amorphous 5:1:3 indium-gallium-zinc oxide, hydroxyl's O at an O vacancy holding two H (charge +2)
functional: LAK ΔSCF on r2SCAN geometries
remark: a learned potential made the glass; without the cell's charged background, about 0.2 eV higher per unit of positive charge; some sites include a lasting rearrangement of the glass
average O 1s binding energy shift of 4 sites with respect to the O average in the defect-free film: 1.57 eV
O 1s core-level shift (CLS) from the mean O 1s BE of the defect-free film, minimum across 4 sites: 1.10 eV
O 1s core-level binding energy shift relative to the O average in the defect-free film (maximum over 4 sites): 1.81 eV

a-InGaZnO4 (low density, 5.53 g/cc), O atom (neighbours Zn at 1.96 Å (which has 4 O), In at 2.08 Å (4 O), In at 2.13 Å (5 O), In at 2.46 Å (5 O); 2.51 Å from the defect) at an O vacancy (charge +2; the missing O was bonded to 1 In, 1 Ga and 1 Zn; nearest metals Ga at 2.0 Å, Zn at 2.1 Å, In at 2.3 Å, Ga at 2.6 Å and Ga at 3.3 Å)
functional: HSE06 ΔSCF on r2SCAN geometries
remark: not checked against measurements; a learned potential made the glass; includes a lasting rearrangement of the glass; without the cell's charged background, about 0.2 eV higher per unit of positive charge
O 1s XPS binding energy shift vs. the mean over O atoms in the defect-free film: 0.60 eV

all-amorphous HfO2-on-InGaZnO4 stack, O atom (bonded to 1 Ga at 1.84 Å and 2 In at 2.12 to 2.17 Å; 5.5 Å from the defect's centre; 3.4 Å into the amorphous InGaZnO4 from the interface) at an O vacancy (charge 0; 6.5 Å into the amorphous InGaZnO4 from the interface) in a stack
functional: r2SCAN ΔSCF on HSE06 geometries
remark: atoms' shifts narrowly missed their lab check; one small model of the interface
oxygen 1s binding energy minus its average over the interior of the amorphous InGaZnO4 lacking the defect: -0.04 eV

indium zinc oxide (amorphous, 5 In per 1 Zn), O atom (of those within 4 Å) whose 1s level changes most at an O vacancy (charge +2)
functional: r2SCAN ΔSCF
remark: not checked against measurements; a learned potential made the glass; without the cell's charged background, about 0.2 eV higher per unit of positive charge; some sites aren't minima in HSE06; some sites include a lasting rearrangement of the glass
average O 1s binding energy shift of 8 sites with respect to the O average in the defect-free film: 0.39 eV
O 1s core-level shift (CLS) from the mean O 1s BE of the defect-free film, minimum across 8 sites: -0.21 eV
O 1s core-level binding energy shift relative to the O average in the defect-free film (maximum over 8 sites): 0.79 eV